{"compound": "A15 Mo₃Ir", "method": "optB88-vdW", "average DOS within approximately ±0.4 eV of the Fermi level [states/eV per atom]": 1.113}
{"compound": "triclinic intermetallic Co₆Ni₅", "space_group": "P-1", "method": "r2SCAN", "average DOS within approximately ±0.4 eV of the Fermi level [states/eV per atom]": 0.923, "spin polarization around the Fermi energy [%]": -70.40, "largest local spin magnetic moment μ_spin [Bohr magnetons]": 1.985}
{"compound": "cubic intermetallic CaMgAgGa", "space_group": "F-43m", "method": "PBEsol", "elastic constant C44 [GPa]": 31.67, "Poisson's ratio from the Hill-averaged bulk and shear moduli": 0.315, "polycrystalline longitudinal sound velocity [km s⁻¹]": 4.071, "speed of sound (shear waves, polycrystal) [km s⁻¹]": 2.115, "Debye temperature (elastic) [K]": 257.0}
{"compound": "trigonal Hf₆In₂N (hafnium indium nitride)", "space_group": "P-3m1", "system": "(0001) facet, 15.3-Å-thick slab", "method": "PET-OMAD-S (machine-learned potential)", "surface formation energy [J m-2]": 1.7}
{"compound": "tetragonal PbHg₃Se₄ (lead mercury selenide)", "space_group": "I-42m", "method": "HSE06", "mean atomic volume [Å³ per atom]": 32}
{"compound": "orthorhombic intermetallic RuAl₂", "space_group": "Fddd", "system": "Fe_Al, 1-in-32 replacement", "method": "r2SCAN+rVV10", "substitutional energy [eV]": 1.9}
{"compound": "rhombohedral intermetallic Ni₃Zn₃Ga", "space_group": "R-3m", "system": "Si_Ga, 1-in-4 replacement", "method": "r2SCAN", "substitutional energy [eV]": -0.1}
{"compound": "VSiC2", "space_group": "P3m1", "method": "r2SCAN", "lattice parameter along the a axis [Å]": 3.113, "cell length c [Å]": 15.59}
{"compound": "TaMo₃S₄Se₄", "system": "Te_S (site 2 of 4) in a sheet, 1-in-12 replacement", "method": "MS-PBEl", "remark": "doubtful", "WF [eV]": 5.3}
{"compound": "tetragonal CdHg₂S₃ (cadmium mercury sulfide)", "space_group": "I-4m2", "system": "V_Hg×, periodic cell with 30 atoms", "method": "r2SCAN+D3(BJ)", "remark": "doubtful: the moment doesn't fit the electron count, so bands are partly filled on this k-mesh", "net spin magnetization integrated over the cell [Bohr magnetons]": 0.862, "largest local spin magnetic moment μ_spin [Bohr magnetons]": 0.076}
{"compound": "hexagonal Sc₈Te (scandium telluride)", "space_group": "P-62m", "system": "Cᵢ×, tellurium-rich, 27 atoms/cell", "method": "MS-B86bl", "remark": "doubtful: it includes the strain energy of another functional's geometry", "defect formation energy [eV]": -1.2}
{"compound": "orthorhombic intermetallic LaPt₂Au₂", "space_group": "Immm", "method": "r2SCAN", "speed of sound (shear waves, polycrystal) [km s⁻¹]": 1.076, "Debye temperature (elastic) [K]": 133.2}
{"compound": "Ga", "system": "(010) film, roughly 12 Å in thickness, outermost Ga sites occupied by In", "method": "PBEsol+D4", "WF [eV]": 4.0}
{"compound": "chalcopyrite CdSnSb₂", "system": "(1 1 0) facet, 18.4-Å-thick slab", "method": "LDA", "remark": "doubtful: the gap is so narrow that the bands may be crossed or inverted", "calculated VBM–CBM gap [eV]": 0.1}
{"compound": "tetragonal Nb₄CrN₅ (niobium chromium nitride)", "space_group": "I4/m", "system": "(1 0 0) facet, 10.3-Å-thick slab", "method": "PBEsol", "WF [eV]": 3.3}
{"compound": "rhombohedral intermetallic Ta₂V₃Ni", "space_group": "R-3m", "method": "r2SCAN", "average DOS within approximately ±0.4 eV of the Fermi level [states/eV per atom]": 1.081}
{"compound": "trigonal intermetallic Mg₆IrPd₂", "space_group": "P-3m1", "system": "V_Pd×, periodic cell with 36 atoms", "method": "PBEsol", "average DOS within approximately ±0.4 eV of the Fermi level [states/eV per atom]": 0.359}
{"compound": "rhombohedral intermetallic La₂IrAg", "space_group": "R-3m", "system": "(11-20) facet, 8.4-Å-thick slab", "method": "HISS", "remark": "doubtful: it includes the strain energy of another functional's geometry", "surface formation energy [J m-2]": 0.9}
{"compound": "ScIn3Ga2N6", "space_group": "P3m1", "system": "neutral N vacancy (site 3 of 6), 36-atom cell, from the pure elements", "method": "r2SCAN+D3(BJ)-ATM", "defect formation energy [eV]": 2.1}
{"compound": "monoclinic Sn₂Pt₂SSe₇", "space_group": "Cm", "system": "sheet, 1-layer", "method": "PET-OMat-S (machine-learned potential)", "remark": "doubtful: it includes the strain energy of another functional's geometry", "ΔEf [eV/atom]": -0.4}
{"compound": "hexagonal La₃PdGa₃Ge₂ (lanthanum palladium gallium germanide)", "space_group": "P-62m", "method": "PBEsol", "ΔEf [eV/atom]": -0.8}
{"compound": "trigonal ZrSn₃S₇Te", "space_group": "P3m1", "system": "V_S× (site 3 of 7), periodic cell with 36 atoms", "method": "r2SCAN+D3(BJ)", "average DOS within approximately ±0.4 eV of the Fermi level [states/eV per atom]": 0.179}
{"compound": "orthorhombic Ag₃BiTe₄ (silver bismuth telluride)", "space_group": "Pmn2₁", "method": "optB86b-vdW", "calculated VBM–CBM gap [eV]": 0.0}
{"compound": "BaCaAs2", "space_group": "P-6m2", "system": "(11-20) surface, 14.2 Å film", "method": "HSE06", "electron affinity χ [eV]": 2.7}
{"compound": "orthorhombic NaC (sodium carbide)", "space_group": "Immm", "system": "Ba_Na, 1-in-16 replacement", "method": "r2SCAN", "substitutional energy [eV]": 0.9}
{"compound": "rhombohedral InGa₃P₂As₂", "space_group": "R3m", "system": "As_P× (site 3 of 4), periodic cell with 48 atoms", "method": "HSE06", "calculated maximum gap around the Fermi energy [eV]": 1.052, "calculated E_LUMO − E_HOMO [eV]": 1.052}
{"compound": "cubic intermetallic ScTiIrNi", "space_group": "F-43m", "system": "(1 1 0) facet, 10.9-Å-thick slab", "method": "PBEsol+DMFT", "max. long-lived d moment (PM state) [Bohr magnetons]": 0.221, "maximum equal-time d-shell moment [Bohr magnetons]": 1.626, "quasiparticle mass enhancement 1/Z": 1.223}
{"compound": "triclinic BiSb₃Ge₂O₁₀", "space_group": "P1", "method": "MACE-MPA-0+D3(BJ) (machine-learned potential)", "B0 [GPa]": 52}
{"compound": "orthorhombic Sr₂PtH₆ (strontium platinum hydride)", "space_group": "Cmce", "system": "(1 1 0) facet, 10.2-Å-thick slab", "method": "HSE06", "film thickness measured between the outermost atomic centers [Å]": 9.686, "closest atom–atom distance [Å]": 1.647}
{"compound": "CdZnO2", "space_group": "P-4m2", "system": "neutral Cd-on-Zn antisite, 32-atom cell", "method": "B1WC", "calculated maximum gap around the Fermi energy [eV]": 1.156, "calculated E_LUMO − E_HOMO [eV]": 1.156}
{"compound": "BSe", "space_group": "Fmm2", "system": "sheet, 4 layers", "method": "LDA", "reciprocal of the direction-averaged inverse hole effective mass [m0]": 4.093}
{"compound": "trigonal Cs₂ScCoBr₆ (cesium scandium cobalt bromide)", "space_group": "P-3m1", "system": "(10-10) facet, 13.1-Å-thick slab", "method": "HSE06", "valence band maximum below the vacuum level [eV]": 4.2}